a mean-field microkinetic model on RPBE//rev-vdW-DF2 (worse than guessing on published processes) predicts that Ru thermal ALD on Ru(101̄1) with Ru(Me-amd)2(CO)₂ as the precursor and H₂ as the co-reactant (doses: 10 Pa for 2 s then 100 Pa for 10 s, with 5 s purges, Me-amd: N,N'-dimethylacetamidinate) (remark: this model missed its lab check; the precursor already loosens a ligand as it lands; the model has no sink for the precursor's carbon, so any that stays limits growth; no growth of Ru; that may be false, as this functional puts deposition too far uphill) has a net Ru growth per cycle at 100 °C of 0.00 atoms/nm², a net Ru growth per cycle at 200 °C of 0.00 atoms/nm², a net Ru growth per cycle at 300 °C of 0.00 atoms/nm² and a net Ru growth per cycle at 400 °C of 0.00 atoms/nm².